Calculated properties

amorphous indium gallium oxide with an atomic In:Ga ratio of 1:5, Ga atom (bonded to 5 O at 1.87 to 2.13 Å), quenched sample no. 5, free of defects / r²SCAN (remark: such values missed their lab check; a learned potential made the glass) / ⁷¹Ga quadrupole coupling constant (C_Q) -11.8 MHz / EFG asymmetry parameter η 0.76
amorphous gallium zinc oxide with an atomic Ga:Zn ratio of 5:1, Ga atom (bonded to 4 O at 1.84 to 1.90 Å) (the higher in coupling of 2 such), quenched sample no. 7, free of defects / r²SCAN (remark: such values missed their lab check; a learned potential made the glass; the sign means little, as η is near 1) / ⁷¹Ga quadrupole coupling constant (C_Q) 17.5 MHz / EFG asymmetry parameter η 0.94
amorphous indium gallium oxide with an atomic In:Ga ratio of 1:2, Ga atom (bonded to 5 O at 1.83 to 1.99 Å), quenched sample no. 6, free of defects / r²SCAN (remark: such values missed their lab check; a learned potential made the glass; the sign means little, as η is near 1) / ⁷¹Ga quadrupole coupling constant (C_Q) -14.4 MHz / EFG asymmetry parameter η 1
amorphous Ga2O3, Ga atom (bonded to 6 O at 1.95 to 2.13 Å), defect-free, quenched sample 8 / r²SCAN (remark: such values missed their lab check; a learned potential made the glass) / ⁷¹Ga quadrupole coupling constant (C_Q) 15.4 MHz / EFG asymmetry parameter η 0.86
a-InGaZnO (In:Ga:Zn = 1:4:1), Ga atom (bonded to 5 O; 3.85 Å from the defect) at an O vacancy (charge 0; the missing O was bonded to 1 In, 1 Ga and 2 Zn; nearest metals Zn at 1.7 Å, In at 1.7 Å, Zn at 1.8 Å, Ga at 2.4 Å and Ga at 3.6 Å) / HSE06 on r2SCAN geometries (remark: such values missed their lab check; a learned potential made the glass) / ⁷¹Ga quadrupole coupling constant (C_Q) 15.1 MHz
amorphous Ga-Zn oxide (Ga:Zn = 1:1), Ga atom (bonded to 4 O at 1.81 to 1.97 Å), defect-free, quenched sample 8 / r²SCAN (remark: such values missed their lab check; a learned potential made the glass) / ⁷¹Ga quadrupole coupling constant (C_Q) -20.3 MHz / EFG asymmetry parameter η 0.88